Computed values

r²SCAN on r²SCAN+rVV10 geometries gives a surface O atom (bonded to H and 2 Al, and to Ga of the adsorbate; donating 2 H bonds to O; 0.2 Å above the adsorbate-free surface's top heavy atom; one of 2 alike) beside reacted Ga2Cl6 (split into 2 × Cl3Ga (on O)) on hydroxylated α-Al2O3(0001) (15.3 bridging OH/nm²) (adsorbate coverage of 0.73 per nm²) (remark: other products may be lower) an O Bader charge (ground state) of -1.44 e, a Bader charge on O in the core-hole state, including the charge of the hole of -0.95 e and a max–min spread in initial-state O 1s chemical shifts among like atoms of 0.08 eV.
r²SCAN on r²SCAN+rVV10 geometries gives a surface O atom (bonded to Ti, and to Si of the adsorbate; accepting an H bond from O; 0.1 Å above the adsorbate-free surface's top heavy atom) beside the adsorbed product of the step O-H* + SiCl4 → O-SiCl3* + HCl on hydroxylated anatase TiO2(001) at a terminal OH coverage of 4.7 nm⁻² (adsorbate coverage of 0.78 per nm²) (remark: the real surface's full reconstruction is left out; the product may have lower forms) an O Bader charge (ground state) of -1.42 e and a Bader charge on O in the core-hole state, including the charge of the hole of -0.85 e.
r2SCAN meta-GGA gives O_i migration in hexagonal rhenium (Re) (P63/mmc, hexagonal) (at the highest-energy saddle point for 3D diffusion, O coordinated by 4 Re) a Bader charge on O of -1.13 e and a volume of the O atom's Bader basin of 7.5 Å³.
r²SCAN on r²SCAN+rVV10 geometries gives a surface O atom (bonded to Si, and to W of the adsorbate; 0.3 Å below the adsorbate-free surface's top heavy atom) beside the adsorbed product of the step O-WCl4* + H2S → O-WCl3(SH)* + HCl (earlier: WCl5 binds at O-H and loses Cl as HCl) on OH-terminated α-cristobalite SiO2(101) bearing 4.9 single Si–OH groups per square nanometer (adsorbate coverage of 0.61 per nm²) (remark: the product may have lower forms) an O Bader charge (ground state) of -1.28 e and a Bader charge on O in the core-hole state, including the charge of the hole of -0.79 e.